When the reaction Mo((CH3)3CNH)(NH)* → Mo((CH3)3CNH)N* + H* on Mo/N-terminated β-Mo2N(001) is calculated with RPBE//rev-vdW-DF2, the barrier height from the adsorbed reactant to the transition state is 1.17 eV. We ran optB88-vdW//rev-vdW-DF2 on the splitting of SiHN(CH3)2* into N(CH3)2* and SiH* on the NiSi2(111) surface with silicon as the outermost layer (remark: the same calculation in rev-vdW-DF2 missed its lab check) and found that its barrier height from the adsorbed reactant to the transition state is 0.40 eV. When dissociation of surface-bound cyclo[CCCHCHCHCH] into cyclo[CCCCHCHCH]* and H* on RuAl(100) terminated by Al is calculated with r2SCAN+rVV10//rev-vdW-DF2 (remark: the same calculation in rev-vdW-DF2 missed its lab check), the barrier height from the adsorbed reactant to the transition state is 1.48 eV. We ran r2SCAN+rVV10//rev-vdW-DF2 on the reaction Rh(C2H4)* → Rh* + C2H4* on Si-terminated MnP-type RhSi(011) (axes b < a < c) (remark: the same calculation in rev-vdW-DF2 missed its lab check) and found that its barrier height from the adsorbed reactant to the transition state is 1.33 eV. When the reaction cyclo[CCCHCHCH]* → CHCHCHCC* on Al-terminated θ-CuAl2(001) is calculated with rev-vdW-DF2 (remark: this method missed its lab check; the surface itself rearranges), the barrier height from the adsorbed reactant to the transition state is 1.67 eV. We ran RPBE//rev-vdW-DF2 on the loss of one O atom from adsorbed OSiO to the Mo(321) surface, leaving SiO* and O* and found that its barrier height from the adsorbed reactant to the transition state is 0.41 eV. We ran rev-vdW-DF2 on SiHCl3* → SiHCl2* + Cl* on the Si-terminated TaSi2(10-12) surface (remark: this method missed its lab check; a lower path, on which other bonds change too, may exist) and found that its barrier height from the adsorbed reactant to the transition state is 0.46 eV and its transition-state energy relative to the gas-phase reactant is 0.06 eV. We ran RPBE//rev-vdW-DF2 on the reaction RuO(PhEt)* → Ru(PhEt)* + O* on Ru(10-11) (PhEt: ethylbenzene) (remark: the top lies below the separated reactants or products) and found that its barrier height from the adsorbed reactant to the transition state is -0.02 eV. We ran r2SCAN+rVV10//rev-vdW-DF2 on AlBrI3* → AlI3* + Br* on Al/Sc-terminated Al3Sc(111) (remark: the same calculation in rev-vdW-DF2 missed its lab check; a lower path, on which other bonds change too, may exist) and found that its barrier height from the adsorbed reactant to the transition state is 0.97 eV. We ran r2SCAN+rVV10//rev-vdW-DF2 on the reaction CH3CHOH* → CH2CHOH* + H* on W(110) (remark: the same calculation in rev-vdW-DF2 missed its lab check) and found that its barrier height from the adsorbed reactant to the transition state is 0.32 eV. When the surface reaction CCHCO(ads) → CHC(ads) + CO(ads) on CH3C-covered Ir(111) (4.8 CH3C per nm²) (in-plane cell area 1.03 nm²) is calculated with RPBE//rev-vdW-DF2, the barrier height from the adsorbed reactant to the transition state is 0.87 eV, the Ea of the reverse step, with the products adsorbed apart as the reference is 1.02 eV and the change in transition-state energy from the clean surface, with both energies relative to the gas is 0.72 eV. We ran r2SCAN+rVV10//rev-vdW-DF2 on the surface reaction CH3NH2* → CH2NH2* + H* on the Si-terminated PtSi(011) surface (axes b < a < c) (remark: the same calculation in rev-vdW-DF2 missed its lab check; the barrier may be too low, as DFT didn't follow the whole path; a much lower path may exist) and found that its barrier height from the adsorbed reactant to the transition state is 1.71 eV and its transition-state energy relative to the gas-phase reactant is -0.05 eV. We ran rev-vdW-DF2 on CH2C* → CHC* + H* on Co/Si-terminated CoSi(100) (remark: this method missed its lab check) and found that its barrier height from the adsorbed reactant to the transition state is 0.84 eV. We ran RPBE//rev-vdW-DF2 on CH2CCH2* → CH2C* + CH2* over the Si-terminated (011) facet of IrSi (b < a < c) and found that its barrier height from the adsorbed reactant to the transition state is 0.95 eV and its transition-state energy relative to the gas-phase reactant is 0.02 eV. We ran r2SCAN+rVV10//rev-vdW-DF2 on the reaction cyclo[CH(SiI3)CHCHCHCH]* → (Cp)* + SiI3* on Si-terminated C54-TiSi2(111) (remark: the same calculation in rev-vdW-DF2 missed its lab check; a lower path, on which other bonds change too, may exist) and found that its barrier height from the adsorbed reactant to the transition state is 1.09 eV and its transition-state energy relative to the gas-phase reactant is 0.11 eV. When CH3NH2* → CH3NH* + H* on Al/Ir-terminated IrAl(110) is calculated with optB88-vdW//rev-vdW-DF2 (remark: the same calculation in rev-vdW-DF2 missed its lab check), the barrier height from the adsorbed reactant to the transition state is 0.96 eV and the transition-state energy relative to the gas-phase reactant is -0.15 eV.